First-principles data

LiIr3 in Imm2; r²SCAN (remark: not checked against measurements); contribution of open sheets to the total Fermi surface area 90 %; closed hole pocket share of the Fermi surface area 9 %